| crystal | symmetry | measured | method | remark | compression modulus [GPa] |
|---|---|---|---|---|---|
| GaAl3BAs5 | R3m | - | DFT-PBEsol | - | 77 |
| Sr4As2BrI | R-3m | - | PET-OMat-S (machine-learned potential) | - | 25 |
| InGa2Al3Se3S3 | P31m | - | DFT (LDA) | - | 36 |
| MgZnSe2 | Pmn2_1 | - | PET-OMAD-S (machine-learned potential) | doubtful: it relaxed to a cell whose proportions differ from the given one's by over 8% | 43 |
| Fe6Sn3Si2Ge | Immm | - | DFT-PBEsol | - | 190 |
| SrYAu2Zn2 | P-3m1 | - | PET-OMat-S (machine-learned potential) | - | 57 |
| PoAlGaS4 | I-4 | - | PET-MAD-S 1.6 (machine-learned potential) | - | 23 |
| LuMn2Sb2 | P-3m1 | - | DFT-PBEsol | - | 67 |
| SrMgCuSi2 | I-4m2 | - | DFT-PBEsol | - | 70 |
| Sc3Ni2Cd | P4/mmm | - | SevenNet-l3i5 (machine-learned potential) | - | 85 |
| Ba4Ra2As3I3 | P-1 | - | DFT-PBEsol | - | 26 |
| PbCl2-type CaF2 | - | bulk modulus = 74 GPa (α-PbCl2 type, high-pressure phase, zero-pressure value from equation of state, bulk material) | DFT (r2SCAN) | - | 88 |